DFT results

crystal	space group	method	remark	result
Rb3Sc3ThTe8	R-3m	r2SCAN+rVV10	without LO-TO splitting	ω_max(Γ) 234 cm^-1
MgHf2O5	Cmcm	DFT (r2SCAN)	-	slope of the VB edge energy vs. temperature at room temperature in a fixed cell 0.41 meV/K; VBM ZPR (fixed lattice) 293 meV; fixed-lattice ΔE_VBM(300 K) 360 meV